Calculated properties

r²SCAN+rVV10 gives SSe (Fddd) a theoretical band gap Eg of 1.30 eV.